When the gas-phase reaction ReO3F → ReO3 + F is calculated with r²SCAN-D4//PBE0-D3(BJ), the bond dissociation enthalpy at 298 K is 540.5 kJ/mol.
We ran rev-vdW-DF2 on the reaction RuO(cymene)* → Ru(cymene)* + O* on Ru(0001) (cymene: p-cymene) (remark: this method puts whole depositions too far uphill) and found that its reaction energy (each species adsorbed separately) is -0.55 eV.
We ran transition-state theory on optB88-vdW//r²SCAN+rVV10 on MoO2Cl2 adsorbed on a full inhibitor layer of acetylacetone (enol) (bound by Hacac + OH* → C5H7O2* + H2O; 0.7 per nm²) on methylated amorphous SiO2 as a model for SiOCH, with 2.8 Si–CH3 nm⁻² and 1.4 OH nm⁻² (1.45 nm² periodic slab, gas held at 10 Pa) (remark: not checked against measurements; one patch of a glass that a learned potential made; the slab may have a lower form; with estimated vibrations) and found that its log10 of the equilibrium fractional coverage by the intact molecule, ignoring reactions (400 °C) is -8.8.
When La on Al's site next to interstitial H in alpha-Al2O3 (R-3c) (charge -1, C1 symmetry, local vibrational mode: the highest of 3) is calculated with RPBE at r²SCAN's lattice, the harmonic wavenumber (80-site cell, one k-point) is 1997 cm-1.